* HfW2TiO8 (space group #6), at 8 GPa: rSCAN DOS within ~0.4 eV of EF 0.358 states/eV per atom
* TaHf2Si3C6 (space group #156), on the lattice of TaTi2Si3C6: r2SCAN (remark: doubtful: the average over energy may be far from the value at the Fermi level itself, and can even change the other way) DOS within ~0.4 eV of EF 0.164 states/eV per atom